DFT (r2SCAN) gives trigonal LaPtAlO6 (space group P312) a formation energy from the elements of -2.1 eV atom⁻¹.
DFT-PBEsol predicts that fergusonite LuNbO4 (space group C2/c) (-2% uniaxial strain along [010]) (remark: doubtful) has a conduction-band effective mass of 1.56 m₀.
DFT (r2SCAN) gives Zr2IrNiGe4 (space group Pm) an average DOS within approximately ±0.2 eV of the Fermi level of 0.319 states/eV per atom.
MACE-MPA-0 (machine-learned potential) gives tetragonal TiCu2Al (space group P4/mmm) a formation energy from the elements of -0.2 eV atom⁻¹.
SCAN+rVV10 gives Be2Mg3Se2Te3 (space group R3m) (+2% biaxial strain in the (0001) plane) a calculated band-gap energy of 2.0 eV.
hybrid DFT (HSE06) gives orthorhombic MgHgZnTe3 (space group Imm2) (applied [010]–[001] shear of +5.4%) a conduction-band effective mass of 0.11 m₀.
AM05 gives orthorhombic La2CuO4 (space group Cmce) (applied [001]–[100] shear of +1.5%) an average DOS within approximately ±0.4 eV of the Fermi level of 0.167 states/eV per atom.
DFT-PBEsol predicts that orthorhombic FeCo2B4 (space group Immm) has an average DOS within approximately ±0.2 eV of the Fermi level of 0.523 states/eV per atom, an electron spin polarization in an energy window around E_F of -18.67 %, an arithmetic mean of the Voigt and Reuss shear moduli of 131.9 GPa, a Hill Young's modulus E_H of 345.2 GPa, a maximum site-projected spin moment of 1.224 μ_B and a ν (Hill average) of 0.308.
CAM-B3LYP predicts that monoclinic ordered Cd0.25Hg0.25Zn0.5S (space group Pm) (cell parameters taken from CdHgZn2Se4) has a calculated band-gap energy of 4.2 eV.
AK13 predicts that trigonal MgAgCl3 (space group P-31m) (remark: doubtful) has a hole effective mass (harmonic mean over directions) of 2.783 m₀.
SevenNet-0+D3(BJ) (machine-learned potential) predicts that Al3GaS4F4 (space group P3m1) has a bulk modulus of 29 GPa.
DFT (r2SCAN) gives AgZnTe2 (space group I-42d) (+3% uniaxial strain along [110]) a unit-cell edge length a of 6.382 Å, a c of 11.73 Å, a crystal density of 5.960 g/cm³, an average nearest-neighbor distance of 2.661 Å, a shortest Te–neighbor distance in the first coordination shell of 2.632 Å and a distance from Te to its farthest first-shell neighbor of 2.750 Å.
DFT (r2SCAN) gives CsH5P2O8 (space group P-1) a conduction-band effective mass of 0.50 m₀.
hybrid DFT (HSE06) gives vacancy-ordered double perovskite Rb2PtCl6 (space group Fm-3m) (-0.5% biaxial strain in the (001) plane) a calculated band-gap energy of 3.2 eV.
DFT (r2SCAN) predicts that triclinic C6H10N4O (space group P-1) has a conduction-band effective mass of 2.68 m₀.
DFT (r2SCAN) gives SnGeO4 (space group Cmmm) (-2.4% biaxial strain in the (100) plane) a conduction-band effective mass of 0.24 m₀.
DFT (r2SCAN) gives tetragonal SrPtGa2Si (space group I4mm) (under 5 GPa) an average DOS within approximately ±0.2 eV of the Fermi level of 0.360 states/eV per atom.
hybrid DFT (HSE06) gives orthorhombic CoPt3Ni2Si3 (space group Imm2) a calculated band-gap energy of 0.0 eV.
HSEsol+SOC gives tetragonal ordered TiAuAl0.5In0.5 (space group P-4m2) a calculated band-gap energy of 0.8 eV.
MEAM (force field) gives tetragonal MnFe3Ni12 (space group P4/mmm) (under uniaxial strain of +1% in the [110] direction) a strain energy E_s of 0.803 meV atom⁻¹ and a uniaxial normal stress (compression negative) of 2.254 GPa.
hybrid DFT (HSE06) predicts that trigonal CaSn2Se3 (space group P-3m1) has a lowest photon energy hν with α ≥ 10 μm⁻¹ of 2.059 eV, a reflectance R at λ = 589 nm of 40.80 %, an optical constant n at 589 nm of 4.469, an optical constant k at λ = 589 nm of 0.536, an optical constant n at 193 nm of 0.994 and an optical constant k at λ = 193 nm of 1.919.
optB88-vdW gives 2H-LiTaSe2 a Θ_D (elastic) of 316.5 K.
hybrid DFT (HSE06) predicts that trigonal TiMoReSe6 (space group P3m1) has an average DOS within approximately ±0.2 eV of the Fermi level of 0.265 states/eV per atom and a maximum site-projected spin moment of 0.737 μ_B.
DFT (r2SCAN) predicts that cubic SrTiIrGa (space group F-43m) has a conduction-band effective mass of 0.93 m₀.